| compound | case | functional | remark | initial-state O 1s binding-energy shift (relative to its element's mean in the defect-free film) [eV] | initial-state O 1s binding-energy shift (relative to the same atom without the defect) [eV] |
|---|---|---|---|---|---|
| underdense amorphous InGaZnO4 of density 4.75 g/cm³ | O atom (bonded to 1 In, 1 Ga and 1 Zn; 2.47 Å from the defect) at an O vacancy holding two H (charge 0; as two H on metals; the missing O was bonded to 2 In, 1 Ga and 1 Zn; nearest metals Zn at 2.0 Å, Ga at 2.4 Å, In at 2.5 Å, In at 2.5 Å and Ga at 3.3 Å) | r²SCAN | not checked against measurements; a learned potential made the glass; with the core hole its sign may differ | -0.46 | 0.12 |